According to r2SCAN, YSc2Mg5 intermetallic in I4/mmm has a log moment slope with log volume of 0.26 and a hydrostatic bulk modulus of 46.1 GPa.
At the r2SCAN level, Ca4RhSn intermetallic in C2/c shows a log moment slope with log volume of -2.86 and a hydrostatic bulk modulus of 28.2 GPa.
According to r2SCAN, WCo3 intermetallic in I4/mmm has a log moment slope with log volume of 1.72 and a hydrostatic bulk modulus of 277 GPa.
At the r2SCAN level, cobalt nickel germanide (CoNi9Ge2) in P4/mmm shows a log moment slope with log volume of 0.67 and a hydrostatic bulk modulus of 213 GPa.
At the r2SCAN level, VPdAu intermetallic in I4mm shows a log moment slope with log volume of 1.37 and a hydrostatic bulk modulus of 154 GPa.
At the r2SCAN level, orthorhombic Tl-2201 in Cmce shows a log moment slope with log volume of 1.99 and a hydrostatic bulk modulus of 77.5 GPa.
According to r2SCAN, iron iridium phosphide (Fe3IrP2) in Pmc21 has a log moment slope with log volume of 1.44 and a hydrostatic bulk modulus of 221 GPa.
At the r2SCAN level, tetragonal dimanganese boride shows a log moment slope with log volume of 1.71 and a hydrostatic bulk modulus of 222 GPa.